{"formula": "wurtzite gallium(III) nitride", "sg": "P6_3mc", "case": "nearest-neighbor Mn_Ga–In_Ga pair, charge +1, spin 3/2, about C1 symmetry, nucleus: Ga with 4 N at 1.93 to 1.99 Å, 3.21 Å from the atom with the most spin", "xc": "PBEsol on HSE06 geometries", "remark": "the isotropic part lacks core polarization", "gallium-69 contact hyperfine constant [MHz]": 30.4, "anisotropic part (A∥ − a_iso)/2 of the ⁶⁹Ga hyperfine interaction [MHz]": 2.66}